Calculated properties

rev-vdW-DF2 run on ZrSn3S3Se5 in P3m1 finished: harmonic mean of the directional hole effective masses = 0.586 m₀
vdW-DF3-opt2 run on InGaAl6N8 in P3m1 finished: harmonic mean of the directional hole effective masses = 0.783 m₀
r2SCAN meta-GGA run on ordered Ga0.25Al0.75P0.75Sb0.25 in Cm finished: harmonic mean of the directional hole effective masses = 0.333 m₀
DFT (PBEsol) run on Sr4PbTe5 in I4/mmm finished: harmonic mean of the directional hole effective masses = 0.209 m₀, G_H = 21.73 GPa, polycrystalline Young's modulus (Hill) = 54.59 GPa, stiffness matrix element C11 = 66.04 GPa, stiffness matrix element C12 = 36.36 GPa
r2SCAN+D3(BJ) run on Sc4SSe3Te2 in R3m finished: harmonic mean of the directional hole effective masses = 0.474 m₀
rVV10 run on ordered Sr0.5Ca0.5I1.5Br0.5 in C2/m finished: harmonic mean of the directional hole effective masses = 0.733 m₀, G_H = 7.11 GPa, polycrystalline Young's modulus (Hill) = 18.34 GPa, highest Γ-point phonon frequency of the simulation cell = 193.4 1/cm, energy of mixing ΔE_mix (reference states: SrCaI4 and SrCaBr4, both in space group P2/m) = 3.736 meV per atom, Hill-averaged Poisson ratio = 0.290
HLE16 run on Cs2TlCl5 in I4mm finished: harmonic mean of the directional hole effective masses = 3.301 m₀
optPBE-vdW run on CrGaS3 in Cmc2_1 (remark: doubtful) finished: harmonic mean of the directional hole effective masses = 1.956 m₀
MS0 run on K2LiBi in Cmcm finished: harmonic mean of the directional hole effective masses = 1.445 m₀
r2SCAN meta-GGA run on Rb2AuF in R-3m finished: harmonic mean of the directional hole effective masses = 1.932 m₀
DFT (PBEsol) run on SrGe2Br5Cl in Cm finished: harmonic mean of the directional hole effective masses = 1.567 m₀
OFR2 run on Li2MgSiSe4 in I-4 (remark: doubtful) finished: harmonic mean of the directional hole effective masses = 1.121 m₀
r2SCAN+rVV10 run on Pb7S2Se3Te2 in R3m finished: harmonic mean of the directional hole effective masses = 0.858 m₀
r2SCAN meta-GGA run on BaGa2O4 in I41/a finished: harmonic mean of the directional hole effective masses = 1.051 m₀
r2SCAN meta-GGA run on CaCdHgF6 in Imm2 (remark: doubtful) finished: harmonic mean of the directional hole effective masses = 3.295 m₀
GLLB-SC run on MgCd2HgTe4 in I-42m finished: harmonic mean of the directional hole effective masses = 0.238 m₀